Simulation summary

clean germanium (100) surface with p(2×2) ordering of buckled dimers, Ge2H6 adsorbed, 1.28 nm² cell | r2SCAN+rVV10 | shortest H–Ge distance between the molecule and the surface (H in the molecule, Ge in the surface) 1.90 angstrom | maximum Ge-H bond strain in the molecule on adsorption 5 %